First-principles data

crystal & space group & case & method & density of states within about 0.4 eV of the Fermi energy [states/eV per atom] \\
\hline
AuCu3-type YSn3 & Pm-3m & - & PBE & 0.495 \\
Zr5ScGaTe2 & Amm2 & - & PBE & 0.550 \\
MgNi2In & I4/mmm & - & PBEsol & 0.562 \\
Sn (tin) & P6_3/mmc & substitutional Sb atom (site 1 of 2), 3.12% Sb & SCAN & 0.151 \\